First-principles data

Li2S (P63/mmc), (11-20) surface, 7.8 Å film / DFT-LDA / computed direct band gap: 3.207 eV
NiCu15 (P-6m2), neutral Cu vacancy (site 2 of 5), 48-atom cell, Cu-rich / BEEF-vdW (remark: doubtful: it includes the strain energy of another functional's geometry) / defect formation enthalpy ΔHf: 0.77 eV
Tl₂SeI₄ (I4/mmm) / GGA-PBEsol / volume: 39.2 Å³ per atom
Zr₅Sn₃Si (P6₃/mcm), As_Si center, sublattice concentration 1/4 / DFT-LDA (remark: doubtful: it includes the strain energy of another functional's geometry) / substitutional energy: -0.70 eV